{"formula": "gaseous SiCl3(OSiMe3)", "case": "name: trichloro(trimethylsiloxy)silane", "xc": "ωB97M-V//ωB97X-D3(BJ)", "ΔE for cation relaxation from the neutral equilibrium structure [eV]": -0.95}
{"formula": "gaseous ScBr3", "case": "name: scandium tribromide", "xc": "ωB97M-V//ωB97X-D3(BJ)", "ΔE for cation relaxation from the neutral equilibrium structure [eV]": -0.64, "anion energy change on optimisation from the neutral molecule's geometry [eV]": -0.28}